When AlInN₂ (#156) (+0.75% (0001) biaxial strain) is calculated with HSE06@PBE, the calculated Eg is 2.2 eV. Measurements on Al0.5In0.5N (alloy, wurtzite, P63mc) find an optical gap of 2.56 eV (film, sputtered on sapphire, degenerate n-type 10^20-10^21 cm-3, Burstein-Moss shifted).

We ran HSEsol on BaZrSi3O9 (P-6c2) and found that its calculated Eg is 6.3 eV.

When Mg₅O₆Zn (#157) (at 10 GPa) is calculated with HSE06@PBE, the calculated Eg is 4.3 eV.

We ran DFT (PBEsol) on Al₂BaCa₃Nb₂O₁₂ (#107) (lattice parameters set to BaSr₃Al₂Nb₂O₁₂ values) and found that its calculated Eg is 1.1 eV.

We ran DFT (r2SCAN) on boron nitride (#42) (uniaxially strained by -3% along [001]) and found that its calculated Eg is 4.2 eV. Experiment gives unstrained BN (hexagonal, P63/mmc) a band gap of 6.4 eV (approximate).

When ilmenite-type lithium tantalate ([11-20]–[0001] shear strain: +3.6%) is calculated with PW91, the calculated Eg is 4.5 eV. Experimentally, unstrained LiTaO3 (R3c) has a band gap of 4.7 eV.

When Ag₃Bi₂S₆Sb (#164) is calculated with HSE06+D3(BJ), the calculated Eg is 0.8 eV.

When Ge₃HfO₈ (#71) (lattice parameters set to HfTi₃O₈ values) is calculated with hybrid DFT (HSE06), the calculated Eg is 2.6 eV.